DFT results

Task: estimate the BEEF-vdW result for the neutral vanadium self-interstitial in orthorhombic MoNbV2Te8 [Pmm2] (pure-element reservoirs, 24-atom supercell) (remark: doubtful: it includes the strain energy of another functional's geometry).
Answer: formation energy 0.23 eV

Q: What does r2SCAN+SOC give for substitutional gallium on the zinc site (8-fold site) in orthorhombic AlZn3Ag4Ca2 [C222] (1 in every 9 substituted) (remark: doubtful)?
A: The density of states within about 0.4 eV of the Fermi level is 0.384 states/eV per atom.